Calculated properties

* non-crystalline InGaZnO4 formed by cooling at 270 kelvin per picosecond, In atom (bonded to 6 O; 3.42 Å from the defect) at interstitial H (charge -1; as a hydroxyl; nearest metals In at 2.6 Å, In at 2.7 Å, Ga at 2.8 Å, In at 2.8 Å and In at 3.0 Å): DFT (r2SCAN) (remark: such values missed their lab check, which had only other elements; a learned potential made the glass; metals trap two of the electrons, and in HSE06 such forms are almost never as stable as charge +1; includes a lasting rearrangement of the glass) quadrupole coupling C_Q of ¹¹⁵In -305 MHz, field-gradient asymmetry η 0.28